First-principles data

r2SCAN predicts that Y6MgSi2S14 (#143) has a first-neighbor distance r(Si–S) of 2.09 Å, a first-neighbor distance r(Mg–S) of 2.55 Å and a first-neighbor distance r(Y–S) of 2.74 Å.
r2SCAN predicts that Ba2Cu(AsO4)2 (#12) has a first-neighbor distance r(As–O) of 1.66 Å, a first-neighbor distance r(Cu–O) of 1.94 Å and a first-neighbor distance r(Ba–O) of 2.61 Å.
r2SCAN gives Zr(AsO4)F (#12) a first-neighbor distance r(As–O) of 1.65 Å, a first-neighbor distance r(Zr–O) of 2.06 Å and a first-neighbor distance r(Zr–F) of 2.09 Å.
r2SCAN gives KYW2O8 (C2/c) a first-neighbor distance r(W–O) of 1.78 Å, a first-neighbor distance r(Y–O) of 2.27 Å and a first-neighbor distance r(K–O) of 2.79 Å.
r2SCAN predicts that ThPt2B2C (#139) has a first-neighbor distance r(B–C) of 1.49 Å, a first-neighbor distance r(Pt–B) of 2.28 Å and a first-neighbor distance r(Th–C) of 2.71 Å.
r2SCAN+rVV10 predicts that PtP2S6 (#5) has a first-neighbor distance r(P–S) of 2.03 Å and a first-neighbor distance r(Pt–S) of 2.42 Å.
r2SCAN predicts that Ca2PtO4 (#55) has a first-neighbor distance r(Pt–O) of 2.03 Å and a first-neighbor distance r(Ca–O) of 2.30 Å.
r2SCAN+rVV10 predicts that Zn2SnTe4 (P-42m) has a first-neighbor distance r(Zn–Te) of 2.65 Å and a first-neighbor distance r(Sn–Te) of 2.78 Å.
r2SCAN+rVV10 predicts that AgTeS (P1) has a first-neighbor distance r(Te–S) of 2.43 Å and a first-neighbor distance r(Ag–S) of 2.62 Å.
r2SCAN predicts that Ca2VO4Cl (#57) has a first-neighbor distance r(V–O) of 1.70 Å, a first-neighbor distance r(Ca–O) of 2.34 Å and a first-neighbor distance r(Ca–Cl) of 2.83 Å.
r2SCAN gives RbLaF4 (Pnma) a first-neighbor distance r(La–F) of 2.33 Å and a first-neighbor distance r(Rb–F) of 2.73 Å.
r2SCAN+rVV10 gives Sn5Te6 (#166) a first-neighbor distance r(Sn–Te) of 2.96 Å.